First-principles data

compound, case, method, remark, result
hydroxylated (0001) surface of α-quartz SiO2 with 9.7 geminal Si-OH groups per nm², "etch step (*O)2SiF(OH) + HF(g) → (*O)2SiF2 + H2O(g) (HF replacing OH), simulation box with 1.44 nm² in-plane area", transition-state theory on r2SCAN+rVV10, this method missed its lab check on barriers, log10 of the rate of passage through the TS in s⁻¹ per free site from the gas-phase reactant at 1 Torr and 25 °C -5.4; log10 of the rate of passage through the TS in s⁻¹ per free site from the gas-phase reactant at 1 Torr and 250 °C -2.2; log10 of the rate of passage through the TS in s⁻¹ per free site from the gas-phase reactant at 1 Torr and 600 °C -0.5; log10 of the rate constant in s⁻¹ for reaction from the adsorbed state at 25 °C -4.1; log10 of the rate constant in s⁻¹ for reaction from the adsorbed state at 250 °C 2.9; log10 of the rate constant in s⁻¹ for reaction from the adsorbed state at 600 °C 6.5
otherwise Br-covered Si(001)-2×1, "reaction Si2H6(g) → SiH3* + SiH3* (dissociative adsorption) at the two atoms of one dimer (bare Si and bare Si), 2.36 nm² cell", transition-state theory on RPBE//r2SCAN+rVV10, r2SCAN+rVV10 missed its lab check on barriers, "log rate (base 10, s⁻¹ per free site) with the gas at 1 Torr as the initial state, at 400 °C -8.0; log rate (base 10, s⁻¹ per free site) with the gas at 1 Torr as the initial state, at 600 °C -5.8; log rate (base 10, s⁻¹ per free site) with the gas at 1 Torr as the initial state, at 800 °C -4.5; log rate (base 10, s⁻¹ per free site) with the gas at 1 Torr as the initial state, at 1000 °C -3.5"